Q: What does HSE06-D3(BJ)//r2SCAN+rVV10 give for the reaction O-V(NMe2)3* + H2O → O-V(NMe2)2(OH)* + HNMe2 (co-reactant's ligand exchange; following O-H* + V(NMe2)4 → O-V(NMe2)3* + HNMe2; the grafted V is bonded to one O of the surface) on OH-terminated α-cristobalite SiO$_{2}$(101), 4.9 single SiOH/nm² (1.63 nm² surface cell) (remark: r2SCAN+rVV10 missed its lab check on barriers; the reference surface isn't in its lowest form; the reference surface relaxed to a lower form)?
A: The activation barrier (from the adsorbed state) is 0.37 eV, the transition-state energy (relative to the separated reactants) is -0.16 eV, the reverse barrier (from the adsorbed products) is 0.58 eV and the overall barrier (largest rise from any state to a later one, desorption included) is 0.61 eV.